r2SCAN+rVV10 run on Tl8Po3 in C2/m, monoclinic finished: bare plasma frequency ω_pl = 2.73 eV, rms electron group velocity at E_F = 6.12 ×10⁵ m/s, ρ_0 × λ = 42.3 ×10⁻¹⁶ Ω m², plasma frequency along the direction where it is lowest = 2.06 eV, maximum Drude plasma frequency = 3.17 eV, ρλ product along the best axis = 32.3 ×10⁻¹⁶ Ω m²
r²SCAN run on Hf3AgN in Cmcm, orthorhombic finished: bare plasma frequency ω_pl = 3.31 eV, rms electron group velocity at E_F = 3.38 ×10⁵ m/s, ρ_0 × λ = 16.5 ×10⁻¹⁶ Ω m², plasma frequency along the direction where it is lowest = 2.57 eV, maximum Drude plasma frequency = 4.29 eV, ρλ product along the best axis = 10.8 ×10⁻¹⁶ Ω m²
r²SCAN run on Zr5Ge3P in P6_3/mcm, hexagonal finished: bare plasma frequency ω_pl = 3.00 eV, rms electron group velocity at E_F = 4.12 ×10⁵ m/s, ρ_0 × λ = 23.3 ×10⁻¹⁶ Ω m², plasma frequency along the direction where it is lowest = 2.58 eV, maximum Drude plasma frequency = 3.70 eV, ρλ product along the best axis = 16.0 ×10⁻¹⁶ Ω m²
r²SCAN run on Ta4WRh in P4/mmm finished: bare plasma frequency ω_pl = 5.33 eV, rms electron group velocity at E_F = 5.62 ×10⁵ m/s, ρ_0 × λ = 11.4 ×10⁻¹⁶ Ω m², plasma frequency along the direction where it is lowest = 4.18 eV, maximum Drude plasma frequency = 5.82 eV, ρλ product along the best axis = 9.39 ×10⁻¹⁶ Ω m²
r²SCAN run on NbMn3Rh4 in P4/mmm, tetragonal finished: bare plasma frequency ω_pl = 2.89 eV, rms electron group velocity at E_F = 4.27 ×10⁵ m/s, ρ_0 × λ = 28.0 ×10⁻¹⁶ Ω m², plasma frequency along the direction where it is lowest = 2.14 eV, maximum Drude plasma frequency = 3.20 eV, ρλ product along the best axis = 22.8 ×10⁻¹⁶ Ω m²
r²SCAN run on Sc3CrRu4 in P4/mmm, tetragonal finished: bare plasma frequency ω_pl = 4.82 eV, rms electron group velocity at E_F = 4.45 ×10⁵ m/s, ρ_0 × λ = 11.2 ×10⁻¹⁶ Ω m², plasma frequency along the direction where it is lowest = 3.38 eV, maximum Drude plasma frequency = 5.40 eV, ρλ product along the best axis = 9.38 ×10⁻¹⁶ Ω m²
r2SCAN+rVV10 run on AuSn3As in C2/m finished: bare plasma frequency ω_pl = 3.97 eV, rms electron group velocity at E_F = 6.75 ×10⁵ m/s, ρ_0 × λ = 22.9 ×10⁻¹⁶ Ω m², plasma frequency along the direction where it is lowest = 2.69 eV, maximum Drude plasma frequency = 4.77 eV, ρλ product along the best axis = 17.7 ×10⁻¹⁶ Ω m²
r²SCAN run on La8Co4Ag in C2/m, monoclinic finished: bare plasma frequency ω_pl = 1.97 eV, rms electron group velocity at E_F = 2.33 ×10⁵ m/s, ρ_0 × λ = 32.2 ×10⁻¹⁶ Ω m², plasma frequency along the direction where it is lowest = 1.71 eV, maximum Drude plasma frequency = 2.30 eV, ρλ product along the best axis = 24.4 ×10⁻¹⁶ Ω m²
r²SCAN run on Zr3Co6Si5 in Pmmn, orthorhombic finished: bare plasma frequency ω_pl = 1.55 eV, rms electron group velocity at E_F = 2.01 ×10⁵ m/s, ρ_0 × λ = 46.0 ×10⁻¹⁶ Ω m², plasma frequency along the direction where it is lowest = 0.75 eV, maximum Drude plasma frequency = 2.19 eV, ρλ product along the best axis = 27.0 ×10⁻¹⁶ Ω m²
r²SCAN run on Sr2Zn4In3Ge in P-4m2, tetragonal finished: bare plasma frequency ω_pl = 5.04 eV, rms electron group velocity at E_F = 8.05 ×10⁵ m/s, ρ_0 × λ = 16.3 ×10⁻¹⁶ Ω m², plasma frequency along the direction where it is lowest = 3.53 eV, maximum Drude plasma frequency = 5.64 eV, ρλ product along the best axis = 13.1 ×10⁻¹⁶ Ω m²
r2SCAN+rVV10 run on K3Pb2CeSe6 in C2/m, monoclinic finished: bare plasma frequency ω_pl = 1.56 eV, rms electron group velocity at E_F = 2.14 ×10⁵ m/s, ρ_0 × λ = 46.2 ×10⁻¹⁶ Ω m², plasma frequency along the direction where it is lowest = 0.16 eV, maximum Drude plasma frequency = 1.91 eV, ρλ product along the best axis = 30.8 ×10⁻¹⁶ Ω m²
r²SCAN run on Ti2CoPd in P4/mmm, tetragonal finished: bare plasma frequency ω_pl = 4.05 eV, rms electron group velocity at E_F = 3.10 ×10⁵ m/s, ρ_0 × λ = 9.98 ×10⁻¹⁶ Ω m², plasma frequency along the direction where it is lowest = 2.44 eV, maximum Drude plasma frequency = 4.64 eV, ρλ product along the best axis = 7.71 ×10⁻¹⁶ Ω m²
r²SCAN run on CeIr5 in P6/mmm, hexagonal finished: bare plasma frequency ω_pl = 4.56 eV, rms electron group velocity at E_F = 3.56 ×10⁵ m/s, ρ_0 × λ = 9.41 ×10⁻¹⁶ Ω m², plasma frequency along the direction where it is lowest = 4.05 eV, maximum Drude plasma frequency = 5.44 eV, ρλ product along the best axis = 7.01 ×10⁻¹⁶ Ω m²
r²SCAN run on LaCu2In4 in Pnma, orthorhombic finished: bare plasma frequency ω_pl = 3.50 eV, rms electron group velocity at E_F = 5.69 ×10⁵ m/s, ρ_0 × λ = 24.6 ×10⁻¹⁶ Ω m², plasma frequency along the direction where it is lowest = 2.73 eV, maximum Drude plasma frequency = 4.17 eV, ρλ product along the best axis = 18.0 ×10⁻¹⁶ Ω m²
r²SCAN run on Cs4KHg3F12 in Im-3m finished: bare plasma frequency ω_pl = 1.12 eV, rms electron group velocity at E_F = 1.74 ×10⁵ m/s, ρ_0 × λ = 74.0 ×10⁻¹⁶ Ω m², charge-current spin polarization P_j = -100 %
r²SCAN run on Rh4Sn3Bi in Pm, monoclinic finished: bare plasma frequency ω_pl = 4.56 eV, rms electron group velocity at E_F = 5.99 ×10⁵ m/s, ρ_0 × λ = 15.0 ×10⁻¹⁶ Ω m², plasma frequency along the direction where it is lowest = 2.78 eV, maximum Drude plasma frequency = 5.66 eV, ρλ product along the best axis = 10.1 ×10⁻¹⁶ Ω m²